r2SCAN meta-GGA predicts that Cs3AlCH2Te2 (Pbca) has a shear modulus of elasticity of 4 GPa and a modulus of elasticity in tension of 11 GPa.

r2SCAN meta-GGA predicts that CaScZnGaAs2O2 (No. 160) has a shear modulus of elasticity of 32 GPa and a modulus of elasticity in tension of 83 GPa.